crystal; space group; case; method; result
intermetallic RbCaBi; P4/nmm; temperature: 300; Boltzmann equation in PET-MAD, on a structure that the potential relaxed and DFT didn't; "share of the lattice thermal conductivity that is tunnelling between modes at 300 K by the Boltzmann equation in a learned potential 2 %; share of the heat-carrying phonons' scattering that is by four-phonon collisions at 300 K by the Boltzmann equation in a learned potential 18 %; free path beyond which half of the heat is carried at 300 K by the Boltzmann equation in a learned potential 22.5 nm"
FeScGa2O6; R3; -; r2SCAN+U; "density 5.43 g/cm³; energy above competing phases 56 meV/atom"